Compound & Space group & Case & Functional & Remark & Result \\
\hline
zinc telluride & F-43m & under uniaxial tension along [111], all other stress components relaxed & r²SCAN & - & transverse strain (perpendicular to the load and to [1-10], at 1% tensile strain) -0.2 %; transverse strain (perpendicular to the load and to [1-10], at 2.5% tensile strain) -0.5 %; transverse strain (perpendicular to the load and to [1-10], at 5% tensile strain) -1.0 %; transverse strain (perpendicular to the load and to [1-10], at 7.5% tensile strain) -1.4 %; transverse strain (perpendicular to the load and to [1-10], at 10% tensile strain) -1.6 %; transverse strain (perpendicular to the load and to [1-10], at 12.5% tensile strain) -1.8 % \\
indium monophosphide & F-43m & periodically ordered alloy containing 1 C_In per 8 In lattice sites, electrically neutral R3m cell of In₇CP₈, tensile test along [111], fully relaxed apart from the imposed strain & r²SCAN & the cell distorts with no load, and only one orientation of that was followed & transverse strain (along [1-10], at 15% tensile strain) -2.0 %; transverse strain (along [1-10], at 16.7% tensile strain) -1.9 %; transverse strain (along [1-10], at 17.5% tensile strain) -1.8 %; transverse strain (along [1-10], at 18.1% tensile strain) -1.8 % \\
gallium monosulfide & P6₃/mmc & structure type β-GaS, tensile axis ∥ [0001], other σ_ij = 0 & r2SCAN+rVV10 & the structure may change to another form before the highest stress & transverse strain (along [2-1-10], at 10% tensile strain) -0.2 %; transverse strain (along [2-1-10], at 12.5% tensile strain) -0.2 % \\
PtAl2 & Fm-3m & fluorite-type structure, in tension along [221], other stresses relaxed & r²SCAN & past the first instability in r2SCAN & transverse strain (perpendicular to the load and to [1-10], at 12.5% tensile strain) -6.8 %; transverse strain (perpendicular to the load and to [1-10], at 15% tensile strain) -8.5 %; transverse strain (perpendicular to the load and to [1-10], at 17.5% tensile strain) -10.4 %; transverse strain (perpendicular to the load and to [1-10], at 18.8% tensile strain) -11.3 %; transverse strain (perpendicular to the load and to [1-10], at 20% tensile strain) -12.2 %; transverse strain (perpendicular to the load and to [1-10], at 22.5% tensile strain) -13.3 % \\
equiatomic cobalt-iron & Pm-3m & under uniaxial tension along [111], all other stress components relaxed & PBEsol & - & transverse strain (perpendicular to the load and to [1-10], at 15% tensile strain) -3.2 %; transverse strain (perpendicular to the load and to [1-10], at 17.5% tensile strain) -3.7 % \\
cadmium(II) sulfide & F-43m & under uniaxial tension along [111], all other stress components relaxed & r²SCAN & - & transverse strain (perpendicular to the load and to [1-10], at 15% tensile strain) -3.5 %; transverse strain (perpendicular to the load and to [1-10], at 16.7% tensile strain) -3.5 %; transverse strain (perpendicular to the load and to [1-10], at 17.5% tensile strain) -3.4 %; transverse strain (perpendicular to the load and to [1-10], at 18.1% tensile strain) -3.3 %; transverse strain (perpendicular to the load and to [1-10], at 18.8% tensile strain) -3.1 %; transverse strain (perpendicular to the load and to [1-10], at 20% tensile strain) -2.6 % \\
tungsten monocarbide & P-6m2 & WC-type phase, compressed in the [0001] direction under uniaxial stress conditions & r²SCAN & - & transverse strain (perpendicular to the load and to [2-1-10], at 12% compressive strain) 2.9 %; transverse strain (perpendicular to the load and to [2-1-10], at 14% compressive strain) 3.6 %; transverse strain (perpendicular to the load and to [2-1-10], at 16% compressive strain) 4.5 %; transverse strain (perpendicular to the load and to [2-1-10], at 18% compressive strain) 5.9 %; transverse strain (perpendicular to the load and to [2-1-10], at 19% compressive strain) 7.2 %; transverse strain (perpendicular to the load and to [2-1-10], at 20% compressive strain) 8.6 % \\
titanium(IV) oxide & I4₁/amd & anatase, pulled along [100] with all other stresses relaxed to zero & r²SCAN & past the first instability in r2SCAN & transverse strain (perpendicular to the load and to [010], at 5% tensile strain) -2.1 %; transverse strain (perpendicular to the load and to [010], at 7.5% tensile strain) -2.6 %; transverse strain (perpendicular to the load and to [010], at 10% tensile strain) -3.0 %; transverse strain (perpendicular to the load and to [010], at 12.5% tensile strain) -3.1 %; transverse strain (perpendicular to the load and to [010], at 15% tensile strain) -3.2 %; transverse strain (perpendicular to the load and to [010], at 17.5% tensile strain) -3.2 % \\